According to transition-state theory on rev-vdW-DF2//r2SCAN+rVV10, the reaction InCH3(g) + H* → InH(CH3)* (insertion in a surface bond) at a surface Al atom on H-covered AlN(0001) (H on three top atoms in four, 1.00 nm² cell) (remark: not checked against measurements; a lower path may exist) has a log10 of the gas-surface reaction rate in s⁻¹ per free site at a reactant gas pressure of 1 Torr and 1350 °C of 4.2, a log10 of the gas-surface reaction rate in s⁻¹ per free site at a reactant gas pressure of 1 Torr and 1600 °C of 4.1, a lg(k/s⁻¹), adsorbed state → TS, at 1100 °C of 7.0, a lg(k/s⁻¹), adsorbed state → TS, at 1350 °C of 7.9 and a lg(k/s⁻¹), adsorbed state → TS, at 1600 °C of 8.6. At the r²SCAN level, a Zn atom (bonded to 4 O; 3.24 Å from the defect) at interstitial H (charge -1; as H on metal; nearest metals Zn at 1.6 Å, Zn at 1.7 Å, Zn at 3.2 Å, Zn at 3.2 Å and Zn at 3.2 Å) in amorphous ternary oxide containing indium and zinc in a mole ratio of 1 to 2 (remark: such values missed their lab check; a learned potential made the glass; usually not the lowest form at this charge) shows an electric quadrupole interaction constant C_Q(⁶⁷Zn) of 29.5 MHz and an EFG tensor asymmetry of 0.23. According to ωB97X-D3(BJ), the product complex of the gas-phase protolysis Rh(CH2CHCHCH2)Cp + HBr → Rh(CH2CHCHCH2)Br + CpH (singlet) has a length of the Rh–C bond that is cleaved in the reaction of 2.14 Å, a Mayer bond order of the Rh–C bond broken in the reaction of 2.23, a length of the H–Br bond that is cleaved in the reaction of 2.65 Å, a Mayer bond order of the H–Br bond broken in the reaction of 0.00, a r_Rh–Br (bond formed during the reaction) of 2.53 Å and a Mayer bond order of the new Rh–Br bond made by the reaction of 0.73. According to r2SCAN molecular dynamics, one impact of a neutral 50 eV Ar atom on Cl-terminated Si(100)-(2×1) (one Cl per dimer atom) (incident at 55° from the normal, on a line that passes 0.91 Å from Cl 1.9 Å above the top and 1.65 Å from Si 1.2 Å below the top, slab at 0 K, depths below the host's highest atom, negative above it) (remark: one trajectory, not a mean) has a ΔPE at 25.9 fs of 0.95 eV, a ΔPE at 30.2 fs of 5.26 eV, a ΔPE at 37 fs of 17.17 eV, a ΔPE at 70.9 fs of 13.69 eV, a ΔPE at 131.6 fs of 19.87 eV and a ΔPE at 210.2 fs of 19.57 eV. According to DD-PBE0 on HSE06 geometries, substitutional tantalum in diamond-cubic Ge (space group No. 227) (at the measured lattice, charge -1, spin 1, about Td symmetry, nucleus: Ta with 4 Ge at 2.52 Å, part of the defect and with the most spin) (remark: transition-metal guests' couplings missed their lab check; much of the isotropic part may be the PAW potential's error; the PAW potential made test molecules' isotropic parts too large; the orbital term is left out, and may be large; the isotropic part lacks core polarization) has an A_iso(¹⁸¹Ta) of -121 MHz. At the r²SCAN level, silver impurity at the CSL Σ3 (112)[1-10] symmetric tilt boundary in face-centred cubic rhodium (one solute atom per 0.71 nm²) (remark: only its sign was checked against measurements) shows a Δ(2γ_int) per solute atom in the Rice-Wang model, solute in the as-cleaved position (negative = embrittling) of -0.36 eV and a work of separation with solute minus that without, per area (solute not moved to another surface site after cleavage) of -0.08 J/m^2. At the PBEsol on rescaled r2SCAN geometries level, S trapped at a vacancy in Al (space group Fm-3m) (S next to 9 Al) (remark: not checked against measurements) shows an interstitial S–vacancy binding energy without zero-point correction (positive = attractive) of 1.91 eV and a zero-point-corrected vacancy binding energy E_bind of interstitial S (ZPE from r2SCAN, positive when binding is favorable) of 1.94 eV. At the ωB97M-V/SMD//B3LYP-D4 with no outer waters level, the Hf(C9H6NO)(OH)5²⁻ ion in water solution (pentagonal bipyramidal, singlet, ligand bound by 1 phenolic O and 1 ring N; ligand, in any protonation state: 8-hydroxyquinolinate) shows an ε_HOMO of -7.550 eV, a LUMO energy (may be a diffuse state) of 0.429 eV, a continuum-model energy of solvation of -861.6 kJ mol⁻¹ and an electric dipole moment with respect to the center of mass of 17.69 D. At the r2SCAN+rVV10 level, an O vacancy near the interface of amorphous Al2O3 on amorphous SiO2 (2.1 Å into the amorphous Al2O3 from interface 1, total charge 0, reaction: the O vacancy + H2 → 2 H on its cations) (remark: one path at one site in one model; not checked against measurements) shows an EFS − EIS of -1.76 eV. At the RPBE ΔSCF on r2SCAN+rVV10 geometries level, a C atom (in C8H13Pt; bonded to H, 2 C and Pt, and to Mo of the surface) of the adsorbed product of the step Pt(MeCp)Me3 → Pt(MeCp)Me2* + Me* on clean Mo(110) surface (coverage 0.89 per nm²) (remark: not checked against measurements; the product may have lower forms) shows a core-level C 1s binding-energy shift (relative to C bonded to H, 2 C and Pt in gaseous Pt(MeCp)Me3, C-C 1.43 Å, C-Pt 2.33 Å, after adding the adsorbate-free surface's work function) of -1.11 eV. At the r²SCAN level, a Ga atom (bonded to 5 O; to 6 O without the defect; 2.34 Å from the defect) at an O vacancy holding one H (charge -1; as H on metal; the missing O was bonded to 2 In, 1 Ga and 1 Zn; nearest metals In at 1.8 Å, Zn at 1.9 Å, Ga at 2.3 Å, In at 2.6 Å and Zn at 3.0 Å) in InGaZnO4 (amorphous) (remark: such values missed their lab check; a learned potential made the glass; it may ionize in a larger cell; metals trap two of the electrons, and in HSE06 such forms are almost never as stable as charge +1) shows a ⁷¹Ga quadrupole coupling constant (C_Q) of 22.4 MHz and an EFG tensor asymmetry of 0.18. According to r2SCAN+rVV10 with HSE06 band edges, a silicon substitutional on sulfur in 1T-HfS2 (remark: a charge may not be stable) has an acceptor ionization energy (0/-) of 1.43 eV, a (0/-) level's depth below the conduction band minimum of 0.43 eV, a (-/2-) level relative to the valence band maximum of 1.60 eV and a (-/2-) level's depth below the conduction band minimum of 0.25 eV. According to PBEsol ΔSCF on r2SCAN+rVV10 geometries, a surface Sn atom (bonded to 5 O, and to N of the adsorbate; 1.9 Å below the adsorbate-free surface's top heavy atom) beside the adsorbed product of the step OH* + N2H4 → NHNH2* + H2O on hydroxylated rutile SnO2(110), with 4.7 terminal OH and 4.7 bridging OH per nm² (coverage 0.78 per nm²) (remark: its lab check passed, but had no case like this; the product may have lower forms) has a Sn 3d5/2 binding energy shift relative to the substrate peak of -0.03 eV. At the r2SCAN with a full core hole level, an O atom (neighbours In at 2.04 Å (which has 6 O), In at 2.05 Å (5 O), In at 2.11 Å (5 O)) in amorphous ternary oxide containing indium and zinc in a mole ratio of 2 to 1 (defect-free, quenched sample 8, 1 eV broadening, energy scale calibrated to ZnO's measured peak) (remark: such values missed their lab check; a learned potential made the glass) shows a X-ray absorption onset E_onset at the O K edge (0.25 Mb criterion) of 531.56 eV, a spectral centroid Ec of the oxygen K-edge absorption in the range 528 to 548 eV of 538.26 eV, a 1st peak energy in O K-XANES (of 2 peaks) of 533.0 eV and an O K-edge absorption peak energy (2nd of 2 peaks) of 536.5 eV. According to ωB97M-V/SMD//B3LYP-D4, F⁻-induced Si–O bond scission in the SiO2 model cluster Si(OH)2F-OSiH3 in water (1 further explicit water, etchant at 1 mol/L, associative path) (remark: this method missed its lab check; with so few waters the barrier may be far off) has a largest free energy barrier at 25 °C measured from the reactants or any preceding minimum of 64.1 kJ mol⁻¹, a per-bond log10 TST rate (rate in s⁻¹) for 1 M etchant at T = 25 °C of 1.6 and a log k2 (Eyring, per bond, k2 in M⁻¹ s⁻¹, 25 °C, infinite dilution) of 8.9. At the binary-encounter-Bethe (BEB) theory on G0W0 levels//ωB97X-D3(BJ) level, gaseous BrF3 (name: bromine trifluoride) (remark: not checked against measurements) shows a peak position of the electron-impact ionization cross section of 105 eV.